DFT results

Q: What does PET-MAD-S 1.6 (machine-learned potential) give for tetragonal PdPt8 (I4/mmm)?
A: The arithmetic mean of the Voigt and Reuss shear moduli is 31.18 GPa, the aggregate Young's modulus Y (VRH) is 89.14 GPa, the C11 is 263.4 GPa, the C12 is 175.8 GPa, the C13 is 194.2 GPa and the C33 is 238.3 GPa.

Task: estimate the DFT-PBEsol result for cubic Sr2NaO6I (Fm-3m).
Answer: arithmetic mean of the Voigt and Reuss shear moduli 51.46 GPa, aggregate Young's modulus Y (VRH) 129.9 GPa, C11 190.2 GPa, C12 41.73 GPa, C44 40.11 GPa and Poisson's ratio (Hill) 0.263

Q: What does PET-OMat-S+D3(BJ) (machine-learned potential) give for monoclinic Sn2TeSe6 (C2/m)?
A: The arithmetic mean of the Voigt and Reuss shear moduli is 19.09 GPa, the aggregate Young's modulus Y (VRH) is 48.40 GPa and the Poisson's ratio (Hill) is 0.268.

Q: What does DFT-PBEsol give for tetragonal ZnCaSi2N4 (I-4)?
A: The arithmetic mean of the Voigt and Reuss shear moduli is 74.71 GPa, the aggregate Young's modulus Y (VRH) is 194.2 GPa, the C11 is 314.2 GPa, the C12 is 99.73 GPa, the C13 is 143.0 GPa and the C33 is 151.8 GPa.

Q: What does PET-MAD-S 1.6 (machine-learned potential) give for Y4N2STe2 (C2/m)?
A: The arithmetic mean of the Voigt and Reuss shear moduli is 35.14 GPa, the aggregate Young's modulus Y (VRH) is 88.61 GPa, the Poisson's ratio (Hill) is 0.261, the longitudinal sound velocity v_l (polycrystalline) is 4.611 km/s, the S-wave velocity of the polycrystalline material is 2.623 km/s and the Debye temperature derived from elastic moduli is 300.0 K.

Task: estimate the SevenNet-0 (machine-learned potential) result for hexagonal Pd2YSb (P63/mmc).
Answer: arithmetic mean of the Voigt and Reuss shear moduli 27.43 GPa, aggregate Young's modulus Y (VRH) 76.15 GPa, C11 168.1 GPa, C12 126.2 GPa, C13 77.91 GPa and C33 140.8 GPa

Task: estimate the DFT-PBEsol result for Ag2BiSbF8 (I4/mmm).
Answer: arithmetic mean of the Voigt and Reuss shear moduli 23.51 GPa, aggregate Young's modulus Y (VRH) 64.38 GPa, frequency of the highest optical mode at Γ in the computed cell 408.4 cm-1, Poisson's ratio (Hill) 0.369, longitudinal sound velocity v_l (polycrystalline) 4.153 km/s and S-wave velocity of the polycrystalline material 1.893 km/s

Task: estimate the EAM (force field) result for monoclinic Pd5NiCo2 (P2/m).
Answer: arithmetic mean of the Voigt and Reuss shear moduli 57.89 GPa, aggregate Young's modulus Y (VRH) 157.5 GPa, frequency of the highest optical mode at Γ in the computed cell 256.3 cm-1, formation energy referenced to the R-3m phases of CoNi3 and CoPd3 23.20 meV/atom, Poisson's ratio (Hill) 0.360 and longitudinal sound velocity v_l (polycrystalline) 4.953 km/s